hexagonal CaNi3Cu2 in P6/mmm, #191 | r2SCAN (remark: the magnetic order is undecided) | max. atomic moment: 0.23 Bohr magnetons | spontaneous magnetization: 0.09 T | absolute value of the spin polarization at E_F: 43 % | energy by which FM order is favored over the best competing order: 0.0 meV per magnetic atom
indium phosphide | G0W0 from r2SCAN (with r2SCAN's spin-orbit coupling added) | smallest vertical gap minus band gap by single-shot GW including spin-orbit effects: 0.00 eV
monoclinic Zr5Ti7O24 in Pc, #7 | r2SCANh | optical permittivity ε_opt: 5.41 | lowest optical phonon frequency at Γ: 69 cm⁻¹ | maximum phonon frequency ω_max at Γ (with NAC): 894 cm⁻¹
orthorhombic silicon monotelluride in Pnma, #62 | HSE06, on the structure from r2SCAN+D4, of the electrons alone, at long wavelengths | optical birefringence from the HSE06 hybrid functional: 0.684 | refractive index from the HSE06 hybrid functional: 4.168
monoclinic Y4Ga2O9 in P21/c, #14 | r2SCAN+rVV10 | net magnetization: 0.00 μB per atom
Sn3Se4 in R-3m | Boltzmann equation in r2SCAN+rVV10 | relative coherence contribution to the lattice thermal conductivity at 300 K (BTE, r2SCAN): 6.28 % | mean relative spectral width of the phonon modes at 300 K from Boltzmann transport theory at the r²SCAN level: 2.33 %
rhombohedral TaW4 in R-3m, #166 | r2SCAN | bulk modulus: 297 GPa
tetragonal SrIr2Sn2 in P4/nmm, #129 | LDA | crystal density: 11.06 g/cc | energy above the convex hull of competing phases: 15 meV/atom | electronic DOS g(E_F): 0.49 per eV per atom
orthorhombic Mg2OS in Pmmn, #59 | HSE06 | lattice contribution to the thermal conductivity at 300 K, maximum over all directions (Boltzmann transport, HSE06): 11.13 W/m-K
tetragonal Sc4CoZn3 in P4/mmm, #123 | r2SCAN | formation enthalpy: -0.39 eV per atom
monoclinic Cd2BeTe3 in Cc, #9 | phonons at Γ and the response to a field (r2SCAN+rVV10) | DC dielectric constant specified in the AMSET settings: 10.2 | ħω_po: 22 meV
rhombohedral Pd3PtAl3Si in R3, #146 | r2SCAN | rigidity modulus: 73 GPa | Young's modulus (Y): 193 GPa
tetragonal zinc tin arsenide in I-42d, #122, temperature: 300 | Boltzmann equation in PET-MAD, on a structure that the potential relaxed and DFT didn't | MLIP-BTE ⟨κ_lat⟩ at 300 K: 18.13 W/m-K | lattice thermal conductivity (LTC) along the highest-LTC direction, MLFF-based BTE, 300 K: 18.34 W/m-K | Boltzmann-transport lattice thermal conductivity κ_l along the poorest-conducting direction at 300 K from a machine-learned force field: 17.72 W/m-K | MLIP-based Boltzmann-transport lattice thermal conductivity anisotropy (highest/lowest direction) at 300 K: 1.03 | isotopically pure mean κ_L at 300 K (MLIP, BTE): 18.67 W/m-K | average phonon broadening relative to mode frequency at 300 K from the BTE with a machine-learning force field: 0.89 %; vs experiment: thermal conductivity 15 W/(m K) (chalcopyrite, 300 K)
Sc3NS3 in Pnma | HSE06 | calculated electronic band gap: 2.13 eV
monoclinic RhPt3Bi8 in P2/m, #10, (21-2) face | r2SCAN+rVV10 | surface energy γ: 0.92 J m-2
MgZnPtO4 in P4122 | r2SCAN | bulk modulus: 172 GPa
tetragonal Pd5InP in P4/mmm, #123 | linear response in r2SCAN | e-ph coupling parameter λ from the r²SCAN meta-GGA: 0.13
C16 Zr2Ni, (310) face, treated as non-magnetic | r2SCAN | work function: 3.60 eV
orthorhombic LiGaTeS in I212121, #24 | r2SCAN+rVV10 | mean atomic volume: 24.1 Å^3/atom
trigonal LaHfSbO6 in P312, #149 | HSE06 | largest principal value of the lattice thermal conductivity tensor at 300 K (HSE06): 7.03 W/m-K
triclinic barium pyrovanadate in P-1, #2, gap: own, wavelength: 224, period: 116, width: 35, height: 174 | Meep, on r2SCAN | wire grid polarizer contrast ratio at 224 nm: 20.4 dB | optical transmission through the wire-grid polarizer (WGP) at 224 nm: 37 %
monoclinic Cu2SiTe3 in Cc, #9, temperature: 600, bands: hse06, carriers: holes, doping: 19 | strained cells' stresses (r2SCAN+rVV10) | longitudinal elastic stiffness given to AMSET: 100 GPa
defect chalcopyrite zinc gallium selenide in I-4, #82 | r2SCAN+rVV10 | net magnetization: 0.00 μB per atom
tetragonal TiW7 in P4/mmm, #123 | anisotropic Eliashberg theory in r2SCAN | anisotropic Migdal–Eliashberg critical temperature T_c calculated with r²SCAN: 0.0 K